Simulation summary

When the NbGa<sub>3</sub>(001)/Ga<sub>2</sub>Se<sub>3</sub>(010) interface is calculated with r²SCAN+rVV10 with HSE06 band edges (remark: this method failed a lab check: a barrier's change between two metals on one substrate), the Schottky barrier to the conduction band is 0.788 eV and the Schottky barrier to the valence band is 1.27 eV.
When single-layer MoSSe (Se side down) on a Sn(100) electrode is calculated with r²SCAN+rVV10 with HSE06 band edges (remark: this method failed a lab check: a barrier's change between two contacts, against spectra), the Schottky barrier to the conduction band is 0.834 eV and the Schottky barrier to the valence band is 1.11 eV.
We ran r2SCAN meta-GGA on TiZn in P4/mmm and found that its maximum local magnetic moment is 0.76 Bohr magnetons, its saturation magnetic polarisation J<sub>s</sub> is 0.00 T, its modulus of the electron spin polarization P(E<sub>F</sub>) is 0.00 % and its FM stabilisation energy against the most favourable competing order is -6 meV per magnetic atom.
When MgO(100) with a WSi<sub>2</sub>(001) overlayer is calculated with r²SCAN+rVV10 (remark: this method failed a lab check: work of separation), the work of separation W<sub>sep</sub> is 0.769 J m⁻².
When the InGaAs (31.25% In)/Al<sub>0.125</sub>Ga<sub>0.875</sub>As<sub>0.9375</sub>Sb<sub>0.0625</sub> heterojunction on a (001) GaAs substrate is calculated with HSE06 + SOC, the conduction band offset E<sub>c</sub>(second layer) − E<sub>c</sub>(first layer) is 0.346 eV, the valence band offset E<sub>v</sub>(first layer) − E<sub>v</sub>(second layer) is 0.0845 eV, the calculated E<sub>g</sub>(first layer) is 0.878 eV and the calculated E<sub>g</sub>(second layer) is 1.31 eV.
We ran r²SCAN+rVV10 on HfS<sub>2</sub>(0001) with a Sr<sub>2</sub>PdO<sub>3</sub>(001) overlayer and found that its work of separation W<sub>sep</sub> is 0.512 J m⁻², its shortest interatomic distance across the interface is 3.10 Å and its interfacial dipole energy is -1.97 eV.
We ran r²SCAN+rVV10 on MoSe<sub>2</sub>(0001) with a trigonal Pr<sub>2</sub>O<sub>3</sub>(0001) overlayer and found that its work of separation W<sub>sep</sub> is 0.362 J m⁻², its shortest interatomic distance across the interface is 3.11 Å and its interfacial dipole energy is -0.0289 eV.
We ran r²SCAN+rVV10 on Bi<sub>2</sub>O<sub>2</sub>Se(103) with a GeSb<sub>2</sub>Te<sub>4</sub>(0001) overlayer and found that its work of separation W<sub>sep</sub> is 0.384 J m⁻², its shortest interatomic distance across the interface is 3.19 Å and its interfacial dipole energy is -0.00583 eV.
When the Ag(111)/corundum-type Ga<sub>2</sub>O<sub>3</sub>(0001) interface is calculated with r²SCAN+rVV10 (remark: this method failed a lab check: a work of adhesion's change between two substrates), the work of separation W<sub>sep</sub> is 1.02 J m⁻², the work of adhesion (capped at twice the metal surface energy) is 1.02 J m⁻² and the contact angle is 100 °.
We ran r²SCAN+rVV10 on CaMoO<sub>4</sub>(001) with a SrO(100) overlayer and found that its work of separation W<sub>sep</sub> is 0.597 J m⁻², its shortest interatomic distance across the interface is 2.62 Å and its interfacial dipole energy is -0.359 eV.
When P-3m1 Li2CeP2(0001) on F-43m InP(111)A, fit 2 is calculated with r²SCAN+rVV10 with HSE06 band edges, the valence band offset E<sub>v</sub>(film) − E<sub>v</sub>(substrate) is -0.572 eV and the conduction band offset E<sub>c</sub>(film) − E<sub>c</sub>(substrate) is -0.518 eV.
We ran r²SCAN+rVV10 on Pm-3m NbO(100) on Fm-3m TaN(100) and found that its work of separation W<sub>sep</sub> is 4.62 J m⁻², its shortest interatomic distance across the interface is 2.19 Å and its ΔΦ (film relative to the substrate) is 0.252 eV.
We ran r2SCAN meta-GGA on tetragonal Zr<sub>4</sub>TiN<sub>5</sub> in I4/m and found that its formation energy per atom is -1.90 eV/atom.
We ran r²SCAN+rVV10 with HSE06 band edges on the Au(100)/LaOBr(001) interface (remark: this method failed a lab check: a barrier's change between two metals on one substrate) and found that its Schottky barrier to the conduction band is 1.76 eV and its Schottky barrier to the valence band is 3.26 eV.
We ran r²SCAN+rVV10 with HSE06 band edges on P6/mmm LaGa2(0001) on P63mc CdSe(10-10) (remark: this method failed a lab check: a barrier's change between two metals on one substrate) and found that its Schottky barrier to the conduction band is -0.412 eV and its Schottky barrier to the valence band is 1.87 eV.
When cubic ZnS(100) with a ZnAl<sub>2</sub>Te<sub>4</sub>(100) overlayer is calculated with r²SCAN+rVV10, the work of separation W<sub>sep</sub> is 0.982 J m⁻², the shortest interatomic distance across the interface is 2.23 Å and the interfacial dipole energy is -0.645 eV.